DFT results

Compound  Symmetry  System  Method  Remark  Calculated band-gap energy [eV]
WSSe  -  nanosheet, ε<sub>biax</sub> = -2% in plane  PBEsol  -  1.71
Al<sub>2</sub>Sc<sub>2</sub>InN<sub>5</sub>  C2/m  -  LDA  -  1.07
Ba<sub>3</sub>SrZr<sub>2</sub>Nb<sub>2</sub>O<sub>12</sub>  I4mm  -  r2SCAN  -  0.00
Nb<sub>2</sub>CTi  R-3m  -  LDA  -  0.00
SnGeSe2  -  sheet  LDA (VWN)  -  0.78
GaAl<sub>2</sub>As<sub>3</sub>  Imm2  -3.6% uniaxial strain parallel to [100]  WC  -  1.03
GaAl<sub>2</sub>BAs<sub>4</sub>  Cm  -  LDA  doubtful: the gap is so narrow that the bands may be crossed or inverted  0.03
Hf<sub>2</sub>WMo<sub>3</sub>N<sub>6</sub>  P3m1  pressurized to 6 GPa  r2SCAN  -  0.00